We ran DFT-PBE on cubic U3Cu3P4 (No. 220) and found that its largest local moment is 1.91 μB, its magnetization is 0.00 T, its spin polarization ratio at the Fermi energy (absolute value) is 0.0 % and its energy by which FM order is favored over the best competing order is -21 meV per magnetic atom. We ran DFT-r2SCAN on orthorhombic Cr2VO4(AsO4) (No. 38) and found that its largest local moment is 2.35 μB, its magnetization is 0.00 T and its energy by which FM order is favored over the best competing order is -15 meV per magnetic atom. When cubic ScVF6 (No. 225) is calculated with DFT-r2SCAN, the largest local moment is 1.52 μB and the magnetization is 0.00 T. We ran DFT-r2SCAN on Gd2OsO7 (Cc) and found that its largest local moment is 6.82 μB, its magnetization is 0.00 T and its energy by which FM order is favored over the best competing order is -2 meV per magnetic atom. We ran r2SCAN+rVV10 on tetragonal UMn2N (No. 129) and found that its largest local moment is 3.97 μB, its magnetization is 0.55 T and its spin polarization ratio at the Fermi energy (absolute value) is 41 %. When Rb2VRu3As4 (P42/mcm) is calculated with r2SCAN+rVV10 (remark: the magnetic order is undecided), the largest local moment is 2.19 μB, the magnetization is 0.00 T, the spin polarization ratio at the Fermi energy (absolute value) is 0.0 % and the energy by which FM order is favored over the best competing order is -2 meV per magnetic atom. When monoclinic LaCr3O6 (No. 12) is calculated with r2SCAN+U, the largest local moment is 2.43 μB, the magnetization is 0.00 T and the energy by which FM order is favored over the best competing order is -41 meV per magnetic atom. We ran r2SCAN+U on monoclinic Li3Fe2O5 (No. 9) and found that its largest local moment is 3.81 μB, its magnetization is 0.12 T and its energy by which FM order is favored over the best competing order is -81 meV per magnetic atom. We ran DFT-r2SCAN on tetragonal LiCoSn4 (No. 140) and found that its largest local moment is 0.73 μB, its magnetization is 0.00 T, its spin polarization ratio at the Fermi energy (absolute value) is 0.0 % and its energy by which FM order is favored over the best competing order is -2 meV per magnetic atom. When rhombohedral MnWMoO7 (No. 146) is calculated with r2SCAN+U, the largest local moment is 4.20 μB, the magnetization is 0.00 T and the energy by which FM order is favored over the best competing order is -2 meV per magnetic atom. When triclinic LiMnO(PO4) (No. 2) is calculated with r2SCAN+U, the largest local moment is 2.43 μB, the magnetization is 0.00 T and the energy by which FM order is favored over the best competing order is -25 meV per magnetic atom. When CuMn2O4 (P2/m) is calculated with r2SCAN+rVV10 (remark: the magnetic order is undecided), the largest local moment is 3.28 μB, the magnetization is 0.95 T and the energy by which FM order is favored over the best competing order is 1 meV per magnetic atom. We ran r2SCAN+rVV10 on tetragonal Sr2CrNbO6 (No. 87) and found that its largest local moment is 2.30 μB, its magnetization is 0.00 T and its energy by which FM order is favored over the best competing order is -39 meV per magnetic atom. We ran DFT-r2SCAN on monoclinic K3NiS3 (No. 12) and found that its largest local moment is 1.46 μB, its magnetization is 0.00 T and its energy by which FM order is favored over the best competing order is -83 meV per magnetic atom. When monoclinic Sr2NiTeO6 (No. 14) is calculated with DFT-r2SCAN, the largest local moment is 1.65 μB, the magnetization is 0.00 T and the energy by which FM order is favored over the best competing order is -29 meV per magnetic atom. When tetragonal cerium(III) phosphate (CePO4) (No. 88) is calculated with DFT-r2SCAN (remark: the magnetic order is undecided), the largest local moment is 0.96 μB, the magnetization is 0.16 T and the energy by which FM order is favored over the best competing order is 1 meV per magnetic atom.